Computed values

compound; symmetry; case; functional; remark; result
Zr₃PtS₄Te₄; Pm; Br(S) center (site 1 of 4), 1 in 8; r2SCAN+D3(BJ); -; density of states within about 0.4 eV of the Fermi level 0.215 states/eV per atom
Cr; Im-3m; -; LDA; doubtful; "density of states within about 0.4 eV of the Fermi level 0.737 states/eV per atom; Drude plasma energy (mean over directions) 7.441 eV; resistivity times mean free path, ρλ (mean over directions) 5.618 10⁻¹⁶ Ω m²"
TiVRuC; P-3m1; Va(Ti)[0] center, 32-atom cell, from the pure elements; r2SCAN; -; formation energy 5.05 eV
Hf₄Al₂CN(11-20) slab; P-3m1; 8.0 Å film; PET-OMat-S (machine-learned potential); -; surface energy 1.99 J/m2